Computed values

r2SCAN gives a neutral In-on-Pd antisite (In$_\text{Pd}$) in tetragonal Zr$_2$PtPdCu$_2$In$_2$ [P$\bar{4}$m2, tetragonal] (relative to the pure elements, supercell of 32 atoms) a formation energy of 2.0 eV.
HSE06 predicts that a neutral Au-on-Ge antisite (site 1 of 3) in Ca2AuCu3Ge4 [P-4m2] (30-atom cell, from the pure elements) (remark: doubtful: it includes the strain energy of another functional's geometry) has a formation energy of -0.1 eV.
PBEsol predicts that a neutral Se-on-Pb antisite (Se$_\text{Pb}$) (site 2 of 3) in rhombohedral Pb$_3$SnSSe$_3$ [R3m, rhombohedral] (relative to the pure elements, supercell of 32 atoms) has a formation energy of 2.3 eV.
r²SCAN+SOC gives the neutral Pd vacancy (V$_\text{Pd}$) in tetragonal RuPt$_6$Pd [P4/mmm, tetragonal] (relative to the pure elements, supercell of 32 atoms) (remark: doubtful: it includes the strain energy of another functional's geometry) a formation energy of 1.0 eV.
r²SCAN+SOC predicts that the neutral C vacancy (V$_\text{C}$) (site 1 of 3) in rhombohedral ordered Hf$_{0.2}$Ti$_{0.8}$C [R$\bar{3}$m, rhombohedral] (relative to the pure elements, supercell of 40 atoms) (remark: doubtful: it includes the strain energy of another functional's geometry) has a formation energy of 1.4 eV.
PET-OMat-S (machine-learned potential) predicts that a neutral Ag-on-In antisite (Ag$_\text{In}$) in cubic YScAgIn [F$\bar{4}$3m, cubic] (relative to the pure elements, supercell of 32 atoms) has a formation energy of 0.5 eV.
vdW-DF gives the neutral Hf vacancy (V$_\text{Hf}$) in cubic hafnium disulfide [Fd$\bar{3}$m, cubic] (S-rich limit, 24-atom supercell) (remark: doubtful: it includes the strain energy of another functional's geometry) a formation energy of 2.6 eV.
HSE06 gives the neutral S vacancy (V$_\text{S}$) (site 1 of 6) in rhombohedral Cd$_2$Zn$_5$S$_6$Se [R3m, rhombohedral] (relative to the pure elements, supercell of 42 atoms) (remark: doubtful: it includes the strain energy of another functional's geometry) a formation energy of 4.0 eV.
WC predicts that the neutral P vacancy (V$_\text{P}$) in cubic MgCuP [F$\bar{4}$3m, cubic] (relative to the pure elements, supercell of 24 atoms) (remark: doubtful: it includes the strain energy of another functional's geometry) has a formation energy of 1.5 eV.
r2SCAN gives a neutral Mn-on-Si antisite (Mn$_\text{Si}$) in tetragonal MnFeSi$_2$ [P4/mmm, tetragonal] (relative to the pure elements, supercell of 32 atoms) (remark: doubtful: the cells may be in different spin or electronic states, so their differences needn't come from the stated change) a formation energy of -0.4 eV.
MACE-MPA-0 (machine-learned potential) gives a neutral Sb-on-In antisite (Sb$_\text{In}$) (site 4 of 5) in monoclinic ordered InP$_{0.8}$Sb$_{0.2}$ [Cm, monoclinic] (relative to the pure elements, supercell of 30 atoms) a formation energy of 1.2 eV.
r²SCAN+D3(BJ)-ATM predicts that neutral interstitial H (H$_\text{i}$) in monoclinic ordered Sc$_{0.625}$In$_{0.25}$Al$_{0.125}$N [P2/m, monoclinic] (relative to the pure elements, supercell of 32 atoms) has a formation energy of 1.5 eV.
MACE-MPA-0 (machine-learned potential) gives a neutral Sn vacancy (site 2 of 3) in InAuNiSn [P3m1] (36-atom cell, from the pure elements) a formation energy of 1.8 eV.
PET-OMat-S (machine-learned potential) gives the neutral Hf vacancy (V$_\text{Hf}$) in monoclinic In$_2$HfSe$_3$ [P2$_1$/m, monoclinic] (relative to the pure elements, supercell of 48 atoms) (remark: doubtful: it includes the strain energy of another functional's geometry) a formation energy of 3.7 eV.
LDA gives a neutral In-on-Y antisite in YSc2In3N6 [P4mm] (48-atom cell, from the pure elements) (remark: doubtful: it includes the strain energy of another functional's geometry) a formation energy of 4.2 eV.
r²SCAN+D3(BJ) gives a neutral Ga-on-In antisite (Ga$_\text{In}$) (next to 4 P) in rhombohedral ordered In$_{0.75}$Ga$_{0.25}$P$_{0.5}$Sb$_{0.5}$ [R3m, rhombohedral] (relative to the pure elements, supercell of 32 atoms) a formation energy of 0.1 eV.
vdW-DF2 predicts that a neutral Pd-on-Au antisite (7-fold site) in Ba6PdAu2Ag [R3] (30-atom cell, from the pure elements) (remark: doubtful: it includes the strain energy of another functional's geometry) has a formation energy of 0.0 eV.
r²SCAN+rVV10 gives the neutral Zn vacancy (V$_\text{Zn}$) (next to 2 Co) in orthorhombic ZrCoZn$_4$ [Pmma, orthorhombic] (relative to the pure elements, supercell of 24 atoms) a formation energy of 1.4 eV.
SCAN gives the neutral Ni vacancy (V$_\text{Ni}$) in cubic ZrNi$_4$Ga [F$\bar{4}$3m, cubic] (relative to the pure elements, supercell of 24 atoms) (remark: doubtful: it includes the strain energy of another functional's geometry) a formation energy of 1.4 eV.
PET-OMat-S (machine-learned potential) gives the neutral Hg vacancy (V$_\text{Hg}$) (site 1 of 3) in orthorhombic ordered HgSe$_{0.75}$Te$_{0.25}$ [Pmn2$_1$, orthorhombic] (relative to the pure elements, supercell of 32 atoms) a formation energy of 1.5 eV.
HSE06 gives a neutral Mo vacancy (site 1 of 2) in TaW3Mo2N6 [Cm] (36-atom cell, from the pure elements) (remark: doubtful: it includes the strain energy of another functional's geometry) a formation energy of -2.5 eV.
PET-OMat-S (machine-learned potential) gives the neutral Al vacancy (V$_\text{Al}$) (site 1 of 2) in rhombohedral Pt$_2$NiCuAl$_2$ [R3m, rhombohedral] (relative to the pure elements, supercell of 24 atoms) a formation energy of 2.9 eV.
PBEsol predicts that the neutral Te vacancy (V$_\text{Te}$) (site 3 of 4) in trigonal Cd$_5$ZnS$_2$Te$_4$ [P3m1, trigonal] (relative to the pure elements, supercell of 48 atoms) has a formation energy of 2.3 eV.
OFR2 predicts that a neutral Nb-on-Ti antisite (Nb$_\text{Ti}$) (site 2 of 4) in monoclinic Ti$_3$NbC$_2$N$_2$ [Pm, monoclinic] (relative to the pure elements, supercell of 32 atoms) (remark: doubtful: it includes the strain energy of another functional's geometry) has a formation energy of 1.2 eV.
PBEsol predicts that a neutral Sb-on-As antisite (site 2 of 2) in In8PAs6Sb [Fmm2] (32-atom cell, from the pure elements) has a formation energy of 0.4 eV.
LDA predicts that the neutral S vacancy (V$_\text{S}$) in rhombohedral AlSnS$_2$ [R$\bar{3}$m, rhombohedral] (relative to the pure elements, supercell of 28 atoms) (remark: doubtful: it includes the strain energy of another functional's geometry) has a formation energy of 1.6 eV.
HSE06 gives the neutral Bi vacancy (V$_\text{Bi}$) in tetragonal YAuBi$_2$ [P4/mmm, tetragonal] (relative to the pure elements, supercell of 32 atoms) (remark: doubtful: it includes the strain energy of another functional's geometry) a formation energy of 0.2 eV.
MACE-MPA-0 (machine-learned potential) predicts that neutral interstitial Zr (Zr$_\text{i}$) in orthorhombic ZrNiSi [Imm2, orthorhombic] (relative to the pure elements, supercell of 24 atoms) (remark: doubtful) has a formation energy of 3.7 eV.
HSE06+D3(BJ) predicts that the neutral S vacancy (V$_\text{S}$) (next to 2 Sn and 1 Ti) in monoclinic TiSnTaS$_6$ [Cm, monoclinic] (relative to the pure elements, supercell of 27 atoms) (remark: doubtful: it includes the strain energy of another functional's geometry) has a formation energy of 1.8 eV.
r2SCAN gives the neutral Pd vacancy (V$_\text{Pd}$) (next to 2 Au, 6 Pd and 4 Zn) in monoclinic Pd$_5$Au$_2$Zn$_2$ [C2/m, monoclinic] (relative to the pure elements, supercell of 36 atoms) a formation energy of 0.9 eV.
r²SCAN+SOC gives a neutral N interstitial in Sc2Cu2Bi [P4/mbm] (30-atom cell, from the pure elements) (remark: doubtful: it includes the strain energy of another functional's geometry) a formation energy of -1.9 eV.
HSE06 predicts that the neutral N vacancy (V$_\text{N}$) (site 2 of 4) in orthorhombic ordered In$_{0.5}$Al$_{0.5}$N [Pmn2$_1$, orthorhombic] (relative to the pure elements, supercell of 32 atoms) (remark: doubtful: it includes the strain energy of another functional's geometry) has a formation energy of 2.4 eV.